DFT results

We ran DFT-HSE06 on Al$_{2}$As$_{5}$B$_{4}$Sb (Cm, no. 8) and found that its computed band gap is 0.00 eV.
When PRuSr (P4/nmm, no. 129) is calculated with DFT-PBEsol, the energy of formation is -0.88 eV per atom.
We ran DFT-r2SCAN on the PdRu$_{5}$Zr$_{6}$ (001) surface (Immm, no. 71) (film thickness 13.8 Å) and found that its density of states within about 0.2 eV of the Fermi level is 0.608 states/eV per atom.
When Cd$_{3}$SeTe$_{4}$Zn$_{2}$ (R3m, no. 160) is calculated with Stillinger-Weber (force field), the elastic constant C44 is 18.60 GPa, the Poisson's ratio (Hill average) is 0.306, the longitudinal speed of sound in a polycrystal is 3.673 km/s, the transverse speed of sound in a polycrystal is 1.942 km/s and the elastic Debye temperature is 207.2 K.
We ran BEEF-vdW on an isolated sheet of O$_{4}$Sn$_{3}$Zn (Amm2, no. 38) (thickness of 3 layers) (remark: doubtful) and found that its electron affinity is 3.04 eV.
We ran SOGGA on a (11-20)-oriented slab of AuGaZr (thickness: approx. 9 Å) and found that its work function is 4.50 eV.
We ran DFT-r2SCAN on B$_{4}$Fe$_{7}$Pd (Imma, no. 74) (pair arrangement: intermediate) and found that its shortest distance between the two Pd atoms is 3.800 Å.
When IrRu$_{3}$S$_{8}$ (R-3, no. 148) is calculated with MACE-MPA-0 (machine-learned potential), the volume is 15.3 Å³ per atom.
We ran DFT-r2SCAN on AlGaBi2V4O16 (P1) (remark: doubtful) and found that its mean electron mass is 2.37 electron masses.
We ran DFT-PBEsol on the AuCaScTe$_{3}$ (110) surface (P2$_{1}$/m, no. 11) (film thickness 10.9 Å) and found that its electron affinity is 3.84 eV.
When Sr2In2O5 (C2/m) is calculated with DFT-HSE06, the computed smallest direct gap is 3.489 eV.
We ran HSEsol on the Co$_{3}$Mn (100) surface (I4/mmm, no. 139) (film thickness 6.9 Å) (remark: doubtful: it includes the strain energy of another functional's geometry) and found that its surface energy is 1.70 J/m².
We ran DFT-HSE06 on the Br$_{6}$Rb$_{2}$Re (110) surface (Fm-3m, no. 225) (film thickness 11.1 Å) (remark: not the ground state) and found that its largest spin moment on one atom is 2.268 μB.
We ran MGGAC on a neutral Nb-on-Ti antisite (NbTi) (site 2 of 2) in N$_{5}$NbTi$_{2}$Zr$_{2}$ (R3m, no. 160) (40 atoms per supercell) (remark: doubtful: the cells may differ in a second way, such as a distortion that only some of them made, so their differences needn't come from the stated change) and found that its density of states within about 0.4 eV of the Fermi level is 0.373 states/eV per atom.
When Mo replacing Sb (MoSb) (site 4 of 4) in Sb$_{4}$Te$_{3}$ (C2/m, no. 12) (1 of 24 replaced) is calculated with rVV10, the substitution energy is 1.04 eV.
We ran EAM (force field) on Co$_{5}$FePd (R3m, no. 160) and found that its lowest optical phonon at the zone centre (negative if imaginary) is 49.41 cm⁻¹.